formula; case; functional; remark; result
the aqueous cleavage of the Ge-Ge bond of Ge(SiH3)2(OH)-GeH3 (a cluster model of SiGe) by HF2⁻; 3 further explicit waters, etchant at 1 mol/L, direct path with no adduct; LC-ωPBE-D3(BJ)/SMD//B3LYP-D4; this method missed its lab check; "Gibbs free energy of the reactant complex relative to the separated reactants at 25 °C 24.5 kJ mol⁻¹; ΔG(INT) relative to isolated reactants (bond cleaved, new group on central atom, T = 25 °C) 138.3 kJ mol⁻¹; Gibbs free energy change from the isolated reactants to the second transition state (hydrogen transfer) at 25 °C 138.7 kJ mol⁻¹"
Si-N bond breaking by HF(aq) plus H3O⁺(aq) in SiBN modeled as a Si(OH)3-NHBH2 cluster; 3 further explicit waters, etchant at 1 mol/L, its parts already together, associative path; PBE0-D3(BJ)/SMD//B3LYP-D4; this method missed its lab check; Gibbs free energy of the reactant complex relative to the separated reactants at 25 °C 16.5 kJ mol⁻¹
oxidation of the Si-Si bond in the silicon cluster model Si(SiH3)(OH)2-SiH3 by H2O2 in aqueous solution; 6 further explicit waters, etchant at 1 mol/L, multistep oxidation; ωB97M-V/SMD//B3LYP-D4; this method missed its lab check; "Gibbs free energy of the reactant complex relative to the separated reactants at 25 °C 16.1 kJ mol⁻¹; Gibbs free energy change for forming the intermediate adduct from the separated reactants at 25 °C 66.6 kJ mol⁻¹; TS2 free energy relative to the sum of the isolated reactants (Si-O forms as Si-Si and O-O break with H transfer, T = 25 °C) 87.9 kJ mol⁻¹; G(product complex) − G(separated reactants) at 25 °C -534.9 kJ mol⁻¹"
the aqueous cleavage of the In-As bond of In(OH)2(H2O)-AsH2 (a cluster model of InAs) by OH⁻; 6 further explicit waters, etchant at 1 mol/L, hydrolysis; r²SCAN-D4/SMD//B3LYP-D4; "this method missed its lab check; includes the metal's uptake of water; the metal may hold too few waters"; "Gibbs free energy of the reactant complex relative to the separated reactants at 25 °C -50.4 kJ mol⁻¹; free energy of TS1 with respect to the isolated reactants, In-As rupture, 25 °C 48.1 kJ mol⁻¹; free energy of intermediate INT relative to the separated reactants, cleaved bond and no new ligand other than water on the metal, 25 °C 38.2 kJ mol⁻¹; Gibbs free energy change from the isolated reactants to the second transition state (hydrogen transfer) at 25 °C 39.2 kJ mol⁻¹; G(product complex) − G(separated reactants) at 25 °C 2.9 kJ mol⁻¹"
aqueous Si-Cl bond hydrolysis in the halogen-etched Si model cluster Si(SiH3)3-Cl; no further explicit waters, etchant at 1 mol/L, direct path with no adduct; ωB97M-V/C-PCM//B3LYP-D4; this method missed its lab check; "Gibbs free energy of the reactant complex relative to the separated reactants at 25 °C 12.6 kJ mol⁻¹; ΔG‡ relative to separated reactants (Si-O forming, Si-Cl breaking, H transfer, 25 °C) 104.5 kJ mol⁻¹; G(product complex) − G(separated reactants) at 25 °C 30.9 kJ mol⁻¹"
H3O⁺-mediated In–N bond hydrolysis in InF2(H2O)–NHIn(OH)2(H2O) (InN cluster model) in aqueous solution; 3 further explicit waters, etchant at 1 mol/L, hydrolysis; LC-ωPBE-D3(BJ)/SMD//B3LYP-D4; "this method missed its lab check; includes the metal's uptake of water; the metal may hold too few waters; forms with a further bridge, which can be much lower, were left out"; "Gibbs free energy of the reactant complex relative to the separated reactants at 25 °C -68.4 kJ mol⁻¹; G_rel(TS) referenced to separated reactants, In-N bond cleavage plus H transfer, 25 °C 9.4 kJ mol⁻¹; G(product complex) − G(separated reactants) at 25 °C -70.2 kJ mol⁻¹"
HF attack on a GaF2(H2O)-OGa(OH)2(H2O) cluster representing Ga2O3 with Ga–O bond rupture in aqueous medium; 3 further explicit waters, etchant at 1 mol/L, a path on which the metal first binds the new group; LC-ωPBE-D3(BJ)/SMD//B3LYP-D4; "this method missed its lab check; includes the metal's uptake of water; the metal may hold too few waters; forms with a further bridge, which can be much lower, were left out"; "Gibbs free energy of the reactant complex relative to the separated reactants at 25 °C -17.8 kJ mol⁻¹; ΔG at 25 °C from the separated reactants to the first transition state (Ga–F bond formation with hydrogen transfer) 3.5 kJ mol⁻¹; Gibbs free energy of the intermediate (bond intact, new non-water ligand on the metal) relative to the separated reactants at 25 °C -33.7 kJ mol⁻¹"
the aqueous cleavage of the Si-C bond of Si(OH)3-CH2F (a cluster model of a low-k film, as made or after a plasma) by OH⁻; 3 further explicit waters, etchant at 1 mol/L, associative path; ωB97M-V/C-PCM//B3LYP-D4; this method missed its lab check; "Gibbs free energy of the reactant complex relative to the separated reactants at 25 °C -18.1 kJ mol⁻¹; Gibbs free energy change at 25 °C from the separated reactants to transition state 1 (Si-O bond-forming step) 27.2 kJ mol⁻¹; Gibbs free energy change for forming the intermediate adduct from the separated reactants at 25 °C 1.1 kJ mol⁻¹; Gibbs energy of the Si–C cleavage/H-transfer transition state (TS2) at 25 °C measured from the reactants at infinite separation 76.0 kJ mol⁻¹; G(product complex) − G(separated reactants) at 25 °C -116.1 kJ mol⁻¹"
aqueous cleavage of the Si-O bond of Si(OSi(OH)3)F2-OSi(OH)3 (a cluster model of SiO2) by water (helped by H3PO4); 3 further explicit waters, etchant at 1 mol/L, associative path; r²SCAN-D4/SMD//B3LYP-D4; this method missed its lab check; "Gibbs free energy of the reactant complex relative to the separated reactants at 25 °C -14.0 kJ mol⁻¹; Gibbs free energy change at 25 °C from the separated reactants to transition state 1 (Si-O bond-forming step) 27.5 kJ mol⁻¹; free energy of intermediate 1 (adduct) at 25 °C with respect to the separated reactants 22.4 kJ mol⁻¹; Gibbs free energy change from the isolated reactants to the second transition state (hydrogen transfer) at 25 °C 36.8 kJ mol⁻¹; ΔG of the second intermediate vs. separated reactants (adduct, 25 °C) 25.6 kJ mol⁻¹; Gibbs free energy change for forming the third intermediate (adduct) from the isolated reactants at 25 °C 31.0 kJ mol⁻¹"
aqueous cleavage of the Si-C bond of Si(OH)2-CH2 in the ring Si(OH)2CH2(SiH2CH2) (a cluster model of SiC or SiCO) by HF2⁻; 3 further explicit waters, etchant at 1 mol/L, associative path; LC-ωPBE-D3(BJ)/SMD//B3LYP-D4; this method missed its lab check; "Gibbs free energy of the reactant complex relative to the separated reactants at 25 °C 18.4 kJ mol⁻¹; Gibbs free energy change at 25 °C from the separated reactants to transition state 1 (Si-F bond-forming step) 64.5 kJ mol⁻¹; Gibbs free energy change for forming the intermediate adduct from the separated reactants at 25 °C 60.0 kJ mol⁻¹; ΔG(25 °C) for separated reactants → TS2 (2 H transfers accompanying Si–C cleavage) 90.1 kJ mol⁻¹; G(product complex) − G(separated reactants) at 25 °C -151.9 kJ mol⁻¹"
the aqueous cleavage of the Si-N bond of SiF3-NHSiH3 (a cluster model of silicon nitride) by OH⁻; 6 further explicit waters, etchant at 1 mol/L, associative path; LC-ωPBE-D3(BJ)/SMD//B3LYP-D4; this method missed its lab check; "Gibbs free energy of the reactant complex relative to the separated reactants at 25 °C 14.0 kJ mol⁻¹; ΔG at 25 °C from the separated reactants to the first transition state (Si–O bond formation with hydrogen transfer) 32.7 kJ mol⁻¹; free energy of intermediate 1 (adduct) at 25 °C with respect to the separated reactants -73.5 kJ mol⁻¹; Gibbs free energy of TS2 (Si–O bond formation) relative to the separated reactants at 25 °C -21.4 kJ mol⁻¹; ΔG of the second intermediate vs. separated reactants (adduct, 25 °C) -29.8 kJ mol⁻¹; Gibbs free energy of TS3 (2 H transfers) relative to the separated reactants at 25 °C -20.1 kJ mol⁻¹"
HCl attack on a SnF3-OSn(OH)3 cluster representing SnO2 with Sn–O bond rupture in aqueous medium; 3 further explicit waters, etchant at 1 mol/L, its parts already together, a path on which the metal first binds the new group; ωB97M-V/SMD//B3LYP-D4; "this method missed its lab check; includes the metal's uptake of water; the metal may hold too few waters; forms with a further bridge, which can be much lower, were left out"; "Gibbs free energy of the reactant complex relative to the separated reactants at 25 °C -143.8 kJ mol⁻¹; Gibbs free energy change at 25 °C from the separated reactants to transition state 1 (Sn-Cl bond-forming step) -110.3 kJ mol⁻¹; Gibbs free energy of the intermediate (bond intact, new non-water ligand on the metal) relative to the separated reactants at 25 °C -205.8 kJ mol⁻¹; ΔG of TS2 vs. separated reactants (Sn–O cleavage, 25 °C) -138.7 kJ mol⁻¹; G(product complex) − G(separated reactants) at 25 °C -166.1 kJ mol⁻¹"
attack of H3PO4 in water that splits the In–O bond of the anionic indium silicate model cluster [In(OH)3–OSi(OH)3]⁻; 3 further explicit waters, etchant at 1 mol/L, a path on which the metal first binds the new group; ωB97M-V/SMD//B3LYP-D4; "this method missed its lab check; includes the metal's uptake of water; the metal may hold too few waters; forms with a further bridge, which can be much lower, were left out"; "Gibbs free energy of the reactant complex relative to the separated reactants at 25 °C -59.6 kJ mol⁻¹; Gibbs energy of the first transition state relative to the separated reactants (In-O forms and In-O breaks, 25 °C) -43.9 kJ/mol; ΔG(separated reactants → Int2) at 25 °C, with the bond still intact and a new ligand other than water on the metal -62.4 kJ mol⁻¹; G(product complex) − G(separated reactants) at 25 °C -63.8 kJ mol⁻¹"
the aqueous cleavage of the Si-O bond of Si(CH3)2(OH)-OSiH3 (a cluster model of a low-k organosilicate) by H2F3⁻; 3 further explicit waters, etchant at 1 mol/L, associative path; ωB97M-V/C-PCM//B3LYP-D4; this method missed its lab check; "Gibbs free energy of the reactant complex relative to the separated reactants at 25 °C 29.2 kJ mol⁻¹; Gibbs free energy change at 25 °C from the separated reactants to transition state 1 (Si-F bond-forming step) 78.8 kJ mol⁻¹; Gibbs free energy change for forming the intermediate adduct from the separated reactants at 25 °C 68.9 kJ mol⁻¹; ΔG(separated reactants → TS2) for Si–O bond cleavage with transfer of hydrogen at 25 °C 75.8 kJ mol⁻¹; G(product complex) − G(separated reactants) at 25 °C 24.3 kJ mol⁻¹"
the aqueous cleavage of the Hf-O bond of Hf(OH)3-OHf(OH)3 (a cluster model of HfO2) by water; 2 further explicit waters, in pure water, hydrolysis; r²SCAN-D4/SMD//B3LYP-D4; "this method missed its lab check; includes the metal's uptake of water; the metal may hold too few waters; forms with a further bridge, which can be much lower, were left out"; "Gibbs free energy of the reactant complex relative to the separated reactants at 25 °C -79.4 kJ mol⁻¹; Gibbs energy of the activated complex for hafnium–oxygen bond rupture minus that of the isolated reactants at 25 °C -33.1 kJ mol⁻¹; G(product complex) − G(separated reactants) at 25 °C -34.3 kJ mol⁻¹"
Si–Si cleavage through NH3-assisted water attack on Si(SiH3)3-SiH3 (a molecular model of silicon) in aqueous solution; 3 further explicit waters, etchant at 1 mol/L, associative path; r²SCAN-D4/SMD//B3LYP-D4; this method missed its lab check; "Gibbs free energy of the reactant complex relative to the separated reactants at 25 °C 30.9 kJ mol⁻¹; ΔG at 25 °C from the separated reactants to the first transition state (Si–O bond formation with hydrogen transfer) 82.5 kJ mol⁻¹; free energy of intermediate 1 (adduct) at 25 °C with respect to the separated reactants 74.5 kJ mol⁻¹; free energy of the second transition state (Si–Si bond breaking) with respect to the isolated reactants at 25 °C 107.6 kJ mol⁻¹; G_rel of intermediate 2 after bond scission and attachment of a new group to the center (25 °C, reference: separated reactants) 90.0 kJ mol⁻¹; G(product complex) − G(separated reactants) at 25 °C -16.6 kJ mol⁻¹"